Simulation summary

wurtzite GaN (No. 186), Au interstitial (Au$_{i}$), charge 0, spin 1/2, about C1 symmetry, nucleus: Ga with 4 N at 1.93 to 1.96 Å, 3.46 Å from the atom with the most spin by DD-PBE0 on HSE06 geometries -> ⁶⁹Ga quadrupolar coupling constant C$_{Q}$ 8.70 MHz, spin density integrated over the atom's Voronoi cell 0.011 electrons
β-Ga2O3 (C2/m), Be on Ga's site next to a vacancy of Ga, charge -1, spin 1/2, on the Ga site with 4 O at a mean 1.84 Å and the Ga site with 6 O at a mean 2.00 Å, about C1 symmetry, nucleus: Ga with 4 O at 1.80 to 1.97 Å, 2.78 Å from the atom with the most spin by HSE06 (remark: this charge is never the stable one; the ground state is unsure) -> ⁶⁹Ga quadrupolar coupling constant C$_{Q}$ 48.6 MHz, EFG asymmetry parameter η 0.64, spin density integrated over the atom's Voronoi cell -0.001 electrons, spin-up minus spin-down s occupation in the atom's PAW sphere -0.002 electrons, local p-channel spin population (PAW-sphere projection) -0.004 electrons, d contribution to the site's PAW-sphere spin magnetisation 0.003 electrons